1. low-cristobalite SiO2(101) (single-silanol coverage: 4.9 nm⁻²), band of the antisymmetric N-C stretch of CH3 bonded to N (mixed with the rock of CH3 bonded to N; the higher in wavenumber of 2 such; one mode per cell) at the reacting site after the step O-HfCl3* + Me2NNH2 → O-HfCl2(NHNMe2)* + HCl (earlier: HfCl4 binds at O-H and loses Cl as HCl), 1.6 nm² supercell: PBEsol (remark: not checked against measurements; the product may have lower forms; rough, from few k-points) infrared intensity (per cell, summed over both in-plane directions) 1.3 km/mol
2. otherwise hydrogen-covered silicon (111) face, band of the umbrella of SiH3 bonded to Si (one mode per cell) at the reacting site after the step Si2H6(g) → Si2H5* + H* (at two neighbouring top atoms (bare Si and bare Si)), 1.2 nm² supercell: PBEsol (remark: not checked against measurements; the product may have lower forms; rough, from few k-points) infrared intensity (per cell, summed over both in-plane directions) 260 km/mol
3. hydroxylated α-Al2O3(0001) (15.3 bridging OH/nm²), band of the bend of OH bonded to two Al (the 2nd highest in wavenumber of 3 such; one mode per cell) at the reacting site after the step O-H* + SiPh(OMe)3 → O-SiPh(OMe)2* + MeOH, 1.4 nm² supercell: PBEsol (remark: not checked against measurements; the product may have lower forms; rough, from few k-points) infrared intensity (per cell, summed over both in-plane directions) 290 km/mol